Simulation summary

| compound | system | theory | remark | ¹⁷⁷Hf isotropic hyperfine parameter a_iso [MHz] | dipolar ¹⁷⁷Hf hyperfine coupling constant T (A∥ = a_iso + 2T) [MHz] |
|---|---|---|---|---|---|
| m-HfO₂ | F on the O site adjacent to Y on the Hf site, charge +1, spin 1/2, on the O site with 3 Hf at a mean 2.08 Å, about C1 symmetry, nucleus: Hf with 7 O at 2.06 to 2.18 Å, 2.13 Å from the atom with the most spin | DD-PBE0 on HSE06 geometries | the isotropic part lacks core polarization | -20.3 | 0.82 |